Computed values

With r2SCAN+rVV10, we obtain for Pt(MeCp)Me3 adsorbed on bare θ-TaN(0001), ending in Ta (molecularly adsorbed at 1.12 per nm²) (remark: partly dissociated, with a bond stretched by over 18%; the surface is metastable, as it has a lower form; at best metastable, as a reacted form is lower in r2SCAN+rVV10) a shortest bond from adsorbate Pt to surface Ta of 2.55 Å, a largest change in Pt-C bond length on adsorption of 2.377 Å, a largest change in C-C bond length on adsorption of 0.146 Å and a largest change in C-H bond length on adsorption of 0.060 Å.